At the RPBE//rev-vdW-DF2 level, NH2 adsorbed on Rh(111) precovered with 9.9 CO per nm² (1.01 nm² cell) (remark: the same calculation in rev-vdW-DF2 missed its lab check on clean surfaces) shows a formation energy (against NH3(g) and H2(g)) of 0.69 eV and a change in adsorption energy from the clean surface (positive if weaker) of 0.61 eV.